formula	symmetry	case	theory	remark	result
wurtzite GaN	P63mc	Sc on Ga's site next to a vacancy of N, in its lowest form at each charge	r2SCAN	the spin is unsure; one charge would lose its carrier to a band; not checked against measurements	acceptor ionization energy (−/0) 2.50 eV; ∂(ε(0/-1) − E_VBM)/∂P 6 meV/GPa; pressure coefficient of EC − ε(0/-1) 30 meV/GPa
Ru(0001), with a full layer of H in fcc hollows	-	Si atom (in a molecule with no bond to the surface; bonded to N and 3 C) of intact adsorbed trimethyl(pyrrolidino)silane, coverage 0.99 per nm²	r2SCAN on r2SCAN+rVV10 geometries	the hole is probably overscreened in this small cell	QTAIM charge of Si in the presence of the core hole, including the hole's charge 2.17 e; Bader electrons gained by the adsorbate upon core-hole creation (overestimates the charge transfer) 0.23
reaction ScCp2Cl* → ScCp2* + Cl* on Al/Sc-terminated Al3Sc(111) precovered with 2.5 (Cp) per nm²	-	2.03 nm² cell	optB88-vdW//rev-vdW-DF2	the same calculation in rev-vdW-DF2 missed its lab check on clean surfaces' barriers; the surface itself rearranges; any barrier to entering the layer is left out	saddle-point energy with respect to the gaseous reactant -0.42 eV
interstitial Fe atom in amorphous hydrogenated silicon nitride, a-SiN:H, containing 20 at.% H	-	charge -1, Fermi level at mid-gap, mean over cells' lowest sites	PBEsol on r2SCAN geometries	not checked against measurements; the glass is a bond-switching model; the glass settled further in some cells; this method may prefer other sites	solution energy referenced to bulk Fe 1.88 eV; solution energy relative to an isolated Fe atom -3.78 eV
hydroxyl-terminated hexagonal La2O3(0001) with a surface OH density of 10.0 nm⁻²	-	F atom (in F5W; bonded to W; F-W 1.90 Å; one of 2 alike) of the adsorbed product of the step O-H* + WF6 → O-WF5* + HF, coverage 0.83 per nm²	r2SCAN on r2SCAN+rVV10 geometries	one of several forms of this termination; the surface is metastable, as it has a lower form; the product may have lower forms	ground-state Bader charge of F -0.64 e; spread of the F 1s initial-state shifts across like atoms (highest minus lowest) 0.07 eV
ordered In0.5Al0.5P	P-4m2, no. 115	N_P defect	HSE06	a charge may not be stable	highest stable charge state 0.00 e; lowest charge state that is stable -1 e
Au/1H-MoTe2 free-standing monolayer with one Te2 double vacancy, both Te atoms of a column removed (one Au atom)	-	-	rev-vdW-DF2 on r2SCAN+rVV10 geometries	the same calculation in r2SCAN+rVV10 missed its lab check; at its deepest site the atom has taken the place of one Mo, which it pushed off	Eb at the lowest-energy site, relative to the free atom (positive = bound) 2.80 eV; ΔE at the most stable site, relative to an adatom on the defect-free sheet -1.53 eV
MoS2, 6 layers, stacking AbA BcB AbA BcB CaC AbA	-	sites lettered from the bottom, anions in capitals	LDA	not checked against measurements; the LDA lacks long-range dispersion	interlayer binding energy per van der Waals gap 12.56 meV/Å^2